Calculated properties

- Pb5SnS5Te in P3m1: MACE-MPA-0 (machine-learned potential) (remark: without LO-TO splitting) maximum zone-center phonon frequency (no LO-TO splitting) 251 cm-1
- Cd2B in P-3m1: PET-OMat-S (machine-learned potential) (remark: without LO-TO splitting) maximum zone-center phonon frequency (no LO-TO splitting) 561 cm-1
- Rh3NiGa2 in P2/m, in the Rh3PtGa2 lattice: r2SCAN (remark: without LO-TO splitting) maximum zone-center phonon frequency (no LO-TO splitting) 221 cm-1
- IrNiCu in P3m1, in the CoNiCu lattice: PBEsol (remark: without LO-TO splitting) maximum zone-center phonon frequency (no LO-TO splitting) 339 cm-1
- Ti3Ru2Ga in P4/mmm, in the Ti3Fe2Ga lattice: r2SCAN (remark: without LO-TO splitting) maximum zone-center phonon frequency (no LO-TO splitting) 357 cm-1
- WIrO4 in Cmmm: CHGNet 0.3.0 (machine-learned potential) (remark: doubtful: it relaxed to a cell whose proportions differ from the given one's by over 8%; without LO-TO splitting) maximum zone-center phonon frequency (no LO-TO splitting) 567 cm-1
- marcasite iron ditelluride in Pnnm: r2SCAN (remark: without LO-TO splitting) maximum zone-center phonon frequency (no LO-TO splitting) 269 cm-1
- TaNb2Al9 in Fmmm: PBEsol (remark: without LO-TO splitting) maximum zone-center phonon frequency (no LO-TO splitting) 381 cm-1
- eta-Ti3N2, under 20 GPa pressure: MACE-MPA-0 (machine-learned potential) (remark: without LO-TO splitting) maximum zone-center phonon frequency (no LO-TO splitting) 609 cm-1
- In3Al4P4As3 in R3m: PBEsol (remark: without LO-TO splitting) maximum zone-center phonon frequency (no LO-TO splitting) 441 cm-1
- SrRh2P2 in P3221: r2SCAN (remark: without LO-TO splitting) maximum zone-center phonon frequency (no LO-TO splitting) 447 cm-1
- BeZn2Te3 in P3m1, under 0.5 GPa pressure: PBEsol (remark: without LO-TO splitting) maximum zone-center phonon frequency (no LO-TO splitting) 472 cm-1
- SrCoO6Br in P312, -0.5% uniaxial strain parallel to [0001]: r2SCAN (remark: without LO-TO splitting) maximum zone-center phonon frequency (no LO-TO splitting) 714 cm-1
- alpha-strontium metasilicate in C2/c, (100)-plane biaxial strain: -1.6%: rigid-ion Morse (force field) (remark: without LO-TO splitting) maximum zone-center phonon frequency (no LO-TO splitting) 1021 cm-1
- PbHg3ZnTe5 in R3m: PBEsol (remark: without LO-TO splitting) maximum zone-center phonon frequency (no LO-TO splitting) 171 cm-1
- Y2CN2O2 in P-3m1, [11-20], [1-100] shear strain component = +4.5%: r2SCAN (remark: without LO-TO splitting) maximum zone-center phonon frequency (no LO-TO splitting) 2139 cm-1